Computed values

Task: estimate the PET-OMat-S (machine-learned potential) result for La5YSe4 (I4/m, tetragonal).
Answer: bulk modulus B 51 GPa

Task: estimate the DFT-LDA result for rock-salt ScSb (Fm-3m).
Answer: bulk modulus B 78 GPa
When it is measured, the bulk modulus is 58 GPa.

Q: What does MACE-MPA-0 (machine-learned potential) give for Fe4As3PSe4 (P-1, triclinic) (P-1 order with 50% unlike pairs)?
A: The bulk modulus B is 130 GPa.

Task: estimate the PET-OMAD-S (machine-learned potential) result for Na2InBS4 (I-4).
Answer: bulk modulus B 40 GPa

Q: What does r²SCAN give for IrAg7 (Fm-3m)?
A: The bulk modulus B is 127 GPa.

Task: estimate the PET-OMat-S (machine-learned potential) result for SrNiP6 (C2/m, monoclinic).
Answer: bulk modulus B 45 GPa

Q: What does GGA-PBEsol give for La4AlSiNO8 (P21/c)?
A: The bulk modulus B is 120 GPa.

Task: estimate the DFT-LDA result for VMnIrRh (Pmmm, orthorhombic).
Answer: bulk modulus B 290 GPa

Task: estimate the r²SCAN result for Rb2GeBr4 (I4/mmm, tetragonal).
Answer: bulk modulus B 18 GPa

Task: estimate the SevenNet-l3i5 (machine-learned potential) result for GaAsO4 (gallium orthoarsenate) (P2_1/c, monoclinic) (on the lattice of ScAsO4).
Answer: bulk modulus B 120 GPa

Q: What does PET-MAD-S 1.6 (machine-learned potential) give for Y3ZnGa2 (I4/mmm) (I4/mmm order with 67% unlike pairs)?
A: The bulk modulus B is 62 GPa.

Q: What does PET-OMat-S (machine-learned potential) give for Ca2Pt2Hg (Immm, orthorhombic)?
A: The bulk modulus B is 75 GPa.

Task: estimate the MACE-MPA-0 (machine-learned potential) result for Mo4RuPt2Ni (Amm2, orthorhombic).
Answer: bulk modulus B 257 GPa

Task: estimate the GGA-PBEsol result for Cd3S2Se (C2/c, monoclinic).
Answer: bulk modulus B 79 GPa

Task: estimate the HSE result for Ta2V3Rh (R-3m).
Answer: bulk modulus B 242 GPa

Q: What does r²SCAN give for SrGeCl6 (Fm-3m)?
A: The bulk modulus B is 25 GPa.

Q: What does GFN1-xTB (tight binding) give for Cu8Al (I4/mmm, tetragonal)?
A: The bulk modulus B is 59 GPa.

Task: estimate the r²SCAN result for BaAlO3 (Pm-3m, cubic).
Answer: bulk modulus B 155 GPa

Q: What does GGA-PBEsol give for Ca2PdH4 (I4/mmm)?
A: The bulk modulus B is 52 GPa.

Task: estimate the HSE result for Zr2PdNi3In2 (P-4m2).
Answer: bulk modulus B 150 GPa

Task: estimate the MACE-MPA-0 (machine-learned potential) result for In5Ga2As7 (R3m).
Answer: bulk modulus B 53 GPa

Task: estimate the GGA-PBEsol result for Rb2CaSnTe4 (I-42m, tetragonal).
Answer: bulk modulus B 17 GPa

Task: estimate the EAM (force field) result for Fe6PtNi2 (P-3m1, trigonal).
Answer: bulk modulus B 142 GPa

Task: estimate the r²SCAN result for ZnGd3O (R-3m).
Answer: bulk modulus B 80 GPa

Q: What does EAM (force field) give for Fe3Ni (Cmmm, orthorhombic) (remark: doubtful: it relaxed to a cell whose proportions differ from the given one's by over 8%)?
A: The bulk modulus B is 157 GPa.

Task: estimate the GGA-PBEsol result for WRu4Ag3 (I4/mmm, tetragonal).
Answer: bulk modulus B 224 GPa

Q: What does Stillinger-Weber (force field) give for Hg6S5Te (R3, rhombohedral)?
A: The bulk modulus B is 63 GPa.

Q: What does PET-OMat-S (machine-learned potential) give for Mo3MnAl2C2 (P3m1)?
A: The bulk modulus B is 174 GPa.

Task: estimate the SevenNet-0 (machine-learned potential) result for CdPbCu4O6 (Pmm2, orthorhombic).
Answer: bulk modulus B 65 GPa

Task: estimate the GGA-PBEsol result for δ-tungsten monocarbide.
Answer: bulk modulus B 410 GPa
In experiments on it, the bulk modulus is 439 GPa (hexagonal).

Task: estimate the MACE-MPA-0 (machine-learned potential) result for Ni3In (P6_3/mmc, hexagonal).
Answer: bulk modulus B 151 GPa

Task: estimate the PET-OMat-S (machine-learned potential) result for MoFe7 (P-6m2).
Answer: bulk modulus B 136 GPa